DFT results

Calculations on a CoNiSi₂(010) slab in No. 31 (film thickness 10.3 Å) with WC yield a surface energy per unit area of 2.98 J m⁻².
With PBEsol+U, we obtain for a wolframite NiWO₄(001) slab (film thickness 9.8 Å) (remark: not the ground state; doubtful: it includes the strain energy of another functional's geometry) a surface energy per unit area of 1.46 J m⁻².
With MACE-MPA-0 (machine-learned potential), we obtain for a Na₂MnCl₄(010) slab in No. 55 (film thickness 12.0 Å) a surface energy per unit area of 0.23 J m⁻².
Calculations on a β-Hg(001) slab in No. 139 (film thickness 13.3 Å) with DFT-LDA (remark: doubtful: it includes the strain energy of another functional's geometry) yield a surface energy per unit area of 0.52 J m⁻².